First-principles data

HI on clean monoclinic ZrO$_2$($\bar{1}$11), coverage 0.75 per nm², reacted: split into I (on Zr) and H (on O), 1 I-H bond opened by r2SCAN+rVV10 (remark: not checked against measurements; other products may be lower) => energy of reactive adsorption from the gas phase, negative for exothermic adsorption -2.22 eV
Ta(CH$_3$O)$_3$(NH$_2$)* + H* → Ta(CH$_3$O)$_2$(NH$_2$)* + CH$_3$OH* on the N-terminated ε-TaN(10$\bar{1}$1) surface by optB88-vdW//rev-vdW-DF2 (remark: this method puts whole depositions too far uphill) => ΔE$_r$ (each adsorbed species calculated separately) 1.65 eV
Al$_3$Sc (L12, Cu3Au structure type), Σ5 (310)[001] symmetric tilt GB, Ni on Al site, one solute atom per 1.06 nm² by RPBE (remark: not checked against measurements) => Rice-Wang change in work of separation per solute atom, solute at its most stable site on either fracture surface (negative if embrittling) 0.41 eV
α-cristobalite SiO$_2$(101) surface with 4.9 single silanols/nm², etch step (*NH)2(*O)SiF + HF(g) + NH3(g) → (*NH)2SiF2 + *OH + NH3(g) (HF breaking the Si-O back bond, with NH3 as the proton's relay; NH in place of two of the site's O neighbours), 1.63 nm² cell by r2SCAN+rVV10 (remark: this method missed its lab check on barriers; a higher saddle may lie on the way; the products lie above the transition state; the saddle covers only a later part of the step) => saddle-point energy relative to the separated-reactant asymptote -0.52 eV
a-Ga-Zn-O (cation ratio Ga:Zn = 1:1), Zn atom (bonded to 4 O; 2.93 Å from the defect) at interstitial H (charge -1; as a hydroxyl; nearest metals Zn at 2.5 Å, Ga at 2.6 Å, Ga at 2.6 Å, Zn at 2.7 Å and Zn at 2.9 Å) by r2SCAN (remark: not checked against measurements; a learned potential made the glass; metals trap two of the electrons; without the cell's charged background, about 0.2 eV higher per unit of positive charge; with the core hole its sign may differ) => initial-state contribution to the Zn 1s binding energy shift from the average over Zn atoms in the defect-free film -0.14 eV, defect-induced initial-state shift in the Zn 1s binding energy of the same atom -0.14 eV
cubic diamond (carbon), C$_{\mathrm{i}}$ defect, net spin 1 μB at charge +1 and 0 μB at charge 0 by HSE06 (remark: the spin is unsure; may be a broken-symmetry spin state; such values missed their lab check) => 0 K emission peak width (FWHM) for capture of a CBM electron by the +1 charge state 0.22 eV, FWHM at 0 K of the luminescence from hole capture by a centre of charge 0 0.35 eV
zinc-blende ZnS, Ta$_{\mathrm{i}}$ defect by r2SCAN with HSE06 band edges (remark: a lower state may be missing; a charge may not be stable; a further charge may be stable) => upper limit of the stable charge-state range 5 e
the aqueous cleavage of the Si-N bond of Si(NHSiH3)2(NH2)-NH2 (a cluster model of silicon nitride) by HF with H3O⁺, 3 further explicit waters, etchant at 1 mol/L, its parts already together, associative path by PBE0-D3(BJ)/SMD//B3LYP-D4 (remark: this method missed its lab check; the change with temperature is unreliable; rough, as its top isn't a saddle; ωB97M-V's Si-N barriers are far below those from measured etch rates) => log10 of the Eyring rate constant per bond (s⁻¹) at 80 °C and 1 M preassociated etchant 7.4
aluminum nitride (AlN), Ca$_{\mathrm{Al}}$–H$_{\mathrm{i}}$ pair, net spin 1 μB at charge +1 and 0 μB at charge 0 by r2SCAN (remark: from an extrapolated curve; such barriers missed their lab check, and real ones can be far lower) => Marcus barrier for valence-band hole capture by the 0 charge state 0.12 eV
Si vacancy with added H near the interface of SiO$_2$ on the polar faces of 4H-SiC, 0.7 Å into the 4H-SiC from interface 1, the Si face, (0001), of 4H-SiC against SiO2 by r2SCAN (remark: one site in one model; a metastable level in HSE06; the passivant doesn't stay bonded at the defect; the defect moves or rebonds away from this site; includes a wider rearrangement of the stack; its depth differs with its charge; the same calculation in HSE06 missed its lab check) => thermodynamic transition level ε(+3/+2) relative to the 4H-SiC valence band maximum 0.74 eV
B-tantala (C2/c), Fe$_{\mathrm{Ta}}$ defect by r2SCAN with HSE06 band edges (remark: this method missed its lab check) => upper limit of the stable charge-state range 1 e, q$_{min}$ (lowest stable charge state) -3 e
nickel disilicide (NiSi$_2$) (Fm$\bar{3}$m), In$_{\mathrm{Ni}}$ defect by optB86b-vdW on r2SCAN geometries (remark: not checked against measurements) => In impurity formation energy, referenced to bulk In and bulk Ni 4.95 eV
4H-SiC (P63mc), Al on C's site, on the quasi-cubic site of C, net spin 1 μB at charge +4 and 2 μB at charge +3 by DD-r2SCAN (remark: it has rearranged away from the named sites; the spin is unsure) => offset ΔQ of the potential energy curve minima for charge states +4 and +3 7.03 amu^½ Å, max. atomic displacement, +4/+3 1.27 angstrom
Si–Si bond-breaking reaction of HF$_2$⁻ with SiF$_3$-SiF$_3$, a cluster model for silicon, in water, 3 further explicit waters, etchant at 1 mol/L, associative path by ωB97M-V/SMD//B3LYP-D4 (remark: this method missed its lab check) => in vacuo electronic energy contribution to the free energy of activation at 25 °C -10.5 kJ/mol, implicit solvation term in ΔG‡ (25 °C) 52.0 kJ/mol, ZPE correction to the activation free energy at 25 °C -3.1 kJ/mol, thermal enthalpy contribution to ΔG‡ at 25 °C 0.1 kJ/mol, −TΔ‡S (25 °C) -3.6 kJ/mol
polar Pca2₁ ZrO$_2$ containing Ga on 6.25% of cation sites together with compensating O-site vacancies on 1.56% of O sites, (111) film at +2% biaxial strain, one quasi-random Zr30Ga2O63 cell, uniform polarization reversal with oxygen crossing the cation planes, through Pbcm by LDA (remark: not checked against measurements) => polarisation switching barrier 155.5 meV per formula unit, energy of the switched state referenced to the as-built state, dopants staying on the same sites 13.1 meV per formula unit, P$_{sp}$ (half the switching charge along c) 79.0 μC/cm2
Al(CH$_3$)$_2$Cl on Al/Ni-terminated NiAl(110) + 1.2 iPr-amd/nm² precoverage, 1.64 nm² cell, iPr-amd: N,N'-diisopropylacetamidinate by rev-vdW-DF2 (remark: this method missed its lab check on clean surfaces; the clean surface's cell may differ in width) => ΔE$_{ads}$ relative to the clean surface (positive = weaker adsorption) 0.24 eV
magnesium oxide (MgO), B$_{\mathrm{Mg}}$–Li$_{\mathrm{Mg}}$ pair, charge +1, spin 1/2, about Cs symmetry, nucleus: O with 5 Mg at 2.13 to 2.20 Å, with the most spin by r2SCAN on HSE06 geometries (remark: HSE06, which gave the structure, may spread the hole too far; in a test radical the isotropic part was over 25% off the all-electron value) => isotropic part of the ¹⁷O hyperfine tensor -64.9 MHz, anisotropic part b of the ¹⁷O hyperfine interaction (A∥ = a$_{iso}$ + 2b) -82.5 MHz
ZnO (space group P6_3mc) doped with 5.9×10²⁰ cm⁻³ of As replacing 1.39% of the Zn atoms, periodic array of neutral dopants, at the undoped r2SCAN lattice, site symmetry m, no spin-orbit coupling by LAK on r2SCAN geometries (remark: not checked against measurements; another form is close in energy, and other methods may prefer it) => Fermi level referenced to the CBM in the charged, jellium-compensated undoped cell with as many conduction electrons 0.836 eV
cation-codoped polar orthorhombic ZrO$_2$ containing Si (3.12% of cation sites) and Ce (3.12% of cation sites), stress-free, one quasi-random Zr30SiCeO64 cell by r2SCAN+rVV10 => effective coordination number of silicon 5.4, average bond length of Si 1.825 angstrom, effective coordination number of zirconium 6.6, average bond length of Zr 2.140 angstrom, effective coordination number of cerium 6.7, average bond length of Ce 2.259 angstrom
3C-SiC (F-43m) with Zn on 1.56% of the C sites (7.6×10²⁰ cm⁻³), periodic array of neutral dopants, at the undoped r2SCAN lattice, no spin-orbit coupling by TASK on r2SCAN geometries (remark: not checked against measurements) => dopant scattering strength for holes 0.14 eV from the band edge at scattering vector 0.62 Å⁻¹, as rms matrix element times cell volume 24 eV Å³
the reaction CH3CCHC(CH2)O* → CH2CCHC(CH2)O* + H* on Ni/Si-terminated NiSi(010) (axes b < a < c) by harmonic transition-state theory on r2SCAN+rVV10//rev-vdW-DF2 (remark: the same calculation in rev-vdW-DF2 missed its lab check on barriers) => log10 k$_{fwd}$ (s⁻¹) at 200 °C 3.2, log10 k$_{fwd}$ (s⁻¹) at 300 °C 4.8, log10 k$_{fwd}$ (s⁻¹) at 400 °C 6.0, log10 of the backward rate constant in site⁻¹ s⁻¹ at 300 °C and unit coverages 4.1
the aqueous oxidation of the In-N bond of In(OH)2(H2O)-NH2 (a cluster model of InN) by Br2, 3 further explicit waters, etchant at 1 mol/L, multistep oxidation by r2SCAN-D4/SMD//B3LYP-D4 (remark: this method missed its lab check; includes the metal's uptake of water; the metal may hold too few waters) => ΔG$_{RC}$ relative to isolated reactants (T = 25 °C) 4.5 kJ/mol, ΔG$_{rel}$ of the first intermediate vs. separated reactants, bond still intact, metal without any new group except water, 25 °C -25.9 kJ/mol, Gibbs energy of the third transition state relative to the separated reactants (In-Br forms and In-O breaks, 25 °C) -11.6 kJ/mol, Gibbs energy of the third intermediate relative to the separated reactants (with the bond whole and a new group other than water on the metal after the oxidant has split, 25 °C) -49.4 kJ/mol, TS4 Gibbs energy ΔG referenced to the separate reactants at 25 °C (In–N bond rupture) -24.0 kJ/mol
clean (001)-oriented monoclinic HfO$_2$ surface, F atom (bonded to 2 Hf of the surface; one of 3 alike) of reacted NF3 (split into N (on O) and 3 × F (on Hf)), coverage 0.95 per nm² by r2SCAN on r2SCAN+rVV10 geometries (remark: the surface is metastable, as it has a lower form; other products may be lower) => Q$_{Bader}$ of F (ground state) -0.74 e, Bader charge of F with the core hole (hole charge included) 0.00 e, Bader electrons gained by the adsorbate upon core-hole creation (overestimates the charge transfer) 0.22, initial-state F 1s CLS range over like atoms (max − min) 0.06 eV
amorphous SiOCN with 11% H (modelled as Si40O40N18C10H14), reaction Si-C + H2S → Si-SH + H-C of one molecule with one Si-C bond, lowest found in a search over such bonds by r2SCAN+rVV10 (remark: barely checked against measurements; the glass is a bond-switching model; probably about 0.2 eV too low, to judge by coupled cluster on molecules; includes a lasting rearrangement of the glass) => ΔE‡ (relative to the separated gas molecule and glass) 1.19 eV
nitrogen substituting for oxygen near the interface of amorphous SiO$_2$ on amorphous InGaZnO$_4$, model 2, 3.5 Å into the amorphous InGaZnO4 from interface 2 by HISS (remark: one site in one model; includes a wider rearrangement of the stack; an unsure charge correction; its depth differs with its charge; the same calculation in HSE06 missed its lab check) => E$_t$ − E$_v$ (+5/+3), a-InGaZnO$_4$ 1.37 eV
aluminum (Al) (Fm$\bar{3}$m), Al-site S impurity at the 60° dislocation (b = 1/2⟨110⟩), Burgers vector 1/2⟨110⟩, line along ⟨110⟩, glide plane (111), one defect per 8.5 Å of line by r2SCAN on PBEsol geometries (remark: this method missed its lab check) => defect–dislocation interaction energy, with attraction counted as positive 0.95 eV
surface reaction SiH$_2$Cl$_2$(ad) → SiHCl$_2$(ad) + H(ad) on the Si termination of C54-TiSi$_2$(111) in the presence of 5.9 preadsorbed I atoms per nm², 1.36 nm² cell by optB88-vdW//rev-vdW-DF2 (remark: not checked against measurements; the surface itself rearranges; the layer rearranges into a lower form than its reference; an adsorbed state may be short-lived; the layer has a lower arrangement that the search missed) => ΔE$_r$ (each adsorbed species calculated separately) 0.34 eV
fluorinated bixbyite In2O3(111), with 3.4 bridging F per nm², surface In atom (bonded to 5 O, and to 2 O of the adsorbate; 1.5 Å below the adsorbate-free surface's top heavy atom) beside reacted hexafluoroacetylacetone (enol) (split into C5HF6O2 (on In) and H (on O)), coverage 0.56 per nm² by r2SCAN ΔSCF on r2SCAN+rVV10 geometries (remark: its lab check passed, but had no case like this; its calibration, in a metal, may not carry over; other products may be lower) => In 3d5/2 core ionization energy (relative to the vacuum level of the surface with no adsorbate, calibrated using one experimental peak) 450.56 eV
oxygen vacancy with an added chlorine atom near the interface of amorphous SiO$_2$ deposited on β-Ga$_2$O$_3$($\bar{2}$01), 1.0 Å into the β-Ga2O3 from interface 1 by HISS (remark: one site in one model; not checked against measurements) => energy gain on capture of a free Cl atom (positive if bound) without change of the charge state +1 4.39 eV, binding energy (positive if bound) relative to a free Cl atom (Fermi level at the VBM of β-Ga2O3) -0.30 eV, binding energy (positive if bound) relative to a free Cl atom (Fermi level at mid-gap of β-Ga2O3) 2.38 eV, binding energy (positive if bound) relative to a free Cl atom (Fermi level at the CBM of β-Ga2O3) 3.25 eV
a-MgAl$_2$O$_4$, one triplet O2 molecule, at one cell's bottleneck, in a ring of 3 Al, 2 Mg and 5 O atoms, centred 1.61 Å from the nearest atom of the undisturbed glass, closest contact O to O 2.21 Å by transition-state theory on r2SCAN+rVV10 (remark: not checked against measurements; a learned potential made the glass; bonds of the glass change; the search can miss sites where the gas takes an electron or reacts; for the intact gas, which may also react with the glass; the gas is partly an ion, which semilocal DFT favours; a lower path may be missing; uncertain by an order of magnitude or more; a real film may be far more permeable) => cell-specific log10 permeability (mol/(m s Pa), dilute gas, T = 25 °C) -69.5, cell-specific log10 permeability (mol/(m s Pa), dilute gas, T = 200 °C) -49.6, cell-specific log10 permeability (mol/(m s Pa), dilute gas, T = 400 °C) -39.5
dissociation of adsorbed CH$_3$CH$_2$CH$_3$ into adsorbed CH$_3$CH$_2$CH$_2$ and H on the Si/Ti-terminated Ti$_5$Si$_3$(0001) surface by harmonic transition-state theory on RPBE//rev-vdW-DF2 (remark: the program warned about an electronic state) => log10 of the backward rate constant in site⁻¹ s⁻¹ at 300 °C and unit coverages -5.3, log₁₀ of the surface reaction probability per collision from the gas phase at 300 °C -11.4
SnSSe (Se-Sn-S from the top) on GaSe in the AbbA BaC stacking, sites lettered from the bottom, anions in capitals, strained to a common lattice by LDA (remark: not checked against measurements) => valence band edge E$_v$ relative to the vacuum above the top surface -5.725 eV, conduction band edge with respect to the vacuum level above the slab -5.352 eV